First-principles data

compound, space group, system, method, remark, result, experiment
briartite (Cu₂FeGeS₄), -, "Nb_{Ge} center, substituted fraction x = 1/4", PBE, not the ground state, density of states within about 0.4 eV of the Fermi level 0.370 states/eV per atom; spin polarisation near the Fermi level -72.85 %; net spin moment of the cell 15 μB; largest spin moment on one atom 2.967 μB, -
NbReSi, P31m, -, optB88-vdW, -, density of states within about 0.4 eV of the Fermi level 0.572 states/eV per atom, -
orthorhombic Ta₄WC₅, Immm, -, WC, -, density of states within about 0.4 eV of the Fermi level 0.356 states/eV per atom, -
Co2NiSi6, P-3m1, "neutral Si-on-Ni antisite, 36-atom cell", PW91, -, density of states within about 0.4 eV of the Fermi level 0.251 states/eV per atom, -
Cr3Si-type triniobium aluminide, -, -, r²SCAN+rVV10, -, density of states within about 0.4 eV of the Fermi level 1.227 states/eV per atom, -
WC-type niobium nitride, -, "S_{N} center, with 12.5% sulfur", PBE, -, density of states within about 0.4 eV of the Fermi level 0.168 states/eV per atom, -
orthorhombic Ge₅Sn₇, Pmm2, -, PBEsol, doubtful, density of states within about 0.4 eV of the Fermi level 0.115 states/eV per atom, -
Cu3Au-type Au₃Li, -, -, r2SCAN, doubtful, density of states within about 0.4 eV of the Fermi level 0.243 states/eV per atom, -
Al2TaNbTe8, -, sheet, LDA, -, density of states within about 0.4 eV of the Fermi level 0.398 states/eV per atom, -
trigonal CoNi₂Si₆, P3̄m1, -, revPBE, -, density of states within about 0.4 eV of the Fermi level 0.205 states/eV per atom, -
hexagonal RbBa₃, P6₃/mmc, -, PBEsol, -, density of states within about 0.4 eV of the Fermi level 1.596 states/eV per atom; highest zone-centre vibration of the computed cell 72.86 cm⁻¹, -
NiAl5, P2/m, -, r2SCAN, -, density of states within about 0.4 eV of the Fermi level 0.349 states/eV per atom, -
orthorhombic TiTaSi₄, F222, -, r²SCAN+rVV10, -, density of states within about 0.4 eV of the Fermi level 0.258 states/eV per atom, -
HfNbN2, Pmma, "neutral Nb vacancy, 32-atom cell", LDA, -, density of states within about 0.4 eV of the Fermi level 0.390 states/eV per atom, -
YSc5N6, P-3m1, "neutral Li interstitial, 36-atom cell", rev-vdW-DF2, -, density of states within about 0.4 eV of the Fermi level 0.071 states/eV per atom, -
hexagonal SrAlSn, P6₃/mmc, -, LAK, -, density of states within about 0.4 eV of the Fermi level 0.203 states/eV per atom, -
TiHfCN, R3m, -, AM05, doubtful, density of states within about 0.4 eV of the Fermi level 0.230 states/eV per atom, -
Hf2Co3GeSi3, Amm2, -, rSCAN, -, density of states within about 0.4 eV of the Fermi level 0.589 states/eV per atom, -
rhombohedral Mg₄InSb, R3̄m, "Ge_{Sb} center, substituted fraction x = 1/4", PBEsol, -, density of states within about 0.4 eV of the Fermi level 0.231 states/eV per atom, -
hexagonal MoVS₄, P6̄m2, "In_{V} center, substituted fraction x = 1/4", LDA, -, density of states within about 0.4 eV of the Fermi level 0.432 states/eV per atom; net spin moment of the cell 0.051 μB; largest spin moment on one atom 0.016 μB, -
hexagonal ordered Ta₀.₂₅Nb₀.₇₅N, P6̄m2, "C_{N} center (next to 6 Nb), substituted fraction x = 1/16", PBEsol, doubtful, density of states within about 0.4 eV of the Fermi level 0.180 states/eV per atom, -
Ta2N, P-31m, -, r2SCAN, -, density of states within about 0.4 eV of the Fermi level 0.340 states/eV per atom; shear modulus (Hill average) 158.2 GPa; Young's modulus (Hill average) 403.9 GPa; elastic constant C11 502.0 GPa; elastic constant C12 185.9 GPa; elastic constant C13 209.4 GPa, "Ta2N (P63/mmc): Young's modulus = 350 GPa (as-sputtered, less dense than annealed film, on sapphire, nanoindentation)"
orthorhombic Zr₂TaCo₂Si₃, Cmc2₁, -, r²SCAN+rVV10, -, density of states within about 0.4 eV of the Fermi level 0.598 states/eV per atom, -
NbMoS2Se2, P-6m2, "Sb substituting for Se, 1 in 8", r²SCAN+SOC, -, density of states within about 0.4 eV of the Fermi level 0.299 states/eV per atom, -
B1 tin carbide, -, -, PBE, doubtful, density of states within about 0.4 eV of the Fermi level 0.365 states/eV per atom, -
hexagonal dinickel germanide, P6₃/mmc, "In_{Ge} center, substituted fraction x = 1/12", PBEsol, -, density of states within about 0.4 eV of the Fermi level 0.568 states/eV per atom, -
rhombohedral CdBe₄Au₃, R3, "Zn_{Be} center (13-fold site), with 12.5% zinc", PBE+D3(BJ), -, density of states within about 0.4 eV of the Fermi level 0.195 states/eV per atom, -
D019 yttrium trialuminide, -, "Zn_{Al} center, substituted fraction x = 1/18", r2SCAN, -, density of states within about 0.4 eV of the Fermi level 0.340 states/eV per atom, -
hexagonal SrAg₅, P6/mmm, -, revPBE, -, density of states within about 0.4 eV of the Fermi level 0.396 states/eV per atom, -
C14 TaFe₂, -, "Zn_{Fe} center (site 2 of 2), with 4.17% zinc", PBEsol, doubtful, density of states within about 0.4 eV of the Fermi level 1.238 states/eV per atom; spin polarisation near the Fermi level 2.55 %; net spin moment of the cell 8.94 μB; largest spin moment on one atom 1.005 μB, -
trigonal ordered Sn₀.₂₅Si₀.₂₅Ge₀.₅, P3m1, -, PBEsol, -, density of states within about 0.4 eV of the Fermi level 0.088 states/eV per atom, -
hexagonal SbIn₂Bi₃, P6̄m2, -, PBEsol, -, density of states within about 0.4 eV of the Fermi level 0.558 states/eV per atom, -